Computed values

Formula; Space group; System; Theory; Remark; Result
Bi5SbTe9; No. 8; -; MACE-MPA-0+D3(BJ) (machine-learned potential); -; formation enthalpy -0.23 eV/atom
PtInF6; No. 2; neutral F vacancy (V_F) (site 1 of 3), supercell of 32 atoms; HSE06 hybrid DFT; doubtful: the average over energy may be far from the value at the Fermi level itself, and can even change the other way; near-Fermi-level density of states (DOS, window half-width ≈ 0.4 eV) 0.110 states/eV per atom
Sc2Pd2Sn; No. 127; -; PET-OMAD-S (machine-learned potential); without LO-TO splitting; maximum zone-center phonon frequency (no LO-TO splitting) 242 1/cm
LuHOSe(010) slab; No. 11; slab thickness = 5.8 Å; AM05; -; CBM depth below vacuum 2.19 eV
Sc4CoNi3; No. 123; Fe-for-Ni substitution (Fe_Ni) (site 2 of 2), on 1 of 12 sublattice sites; GGA-PBEsol; doubtful; total magnetization of the cell 0.967 μB
calcium fluorotitanate; No. 148; -; TASK; -; "computed max. energy gap near EF 6.117 eV; computed highest occupied to lowest unoccupied eigenvalue gap 6.117 eV"
YAgS2; No. 10; -; r²SCAN+SOC; -; computed minimum direct band gap 2.375 eV
Rb2KTaNb2O9; No. 156; -; r2SCAN meta-GGA; -; static relative permittivity 30.6